Calculated properties

tantalum(III) nitride (TaN) (space group P-6m2), suspended 0.92 nm diameter [2-1-10]-oriented nanowire, 18 atoms/cell, cell formula Ta9N9, competing magnetic solution, m_max = 0.25 μ_B, Σm_i = 0.45 μ_B | PBEsol on rescaled r²SCAN geometries (remark: functionals differ widely on its moments) | energy per 18-atom cell above the magnetic state with local moments of up to 0.19 μB totaling 0.28 μB: 0.006 eV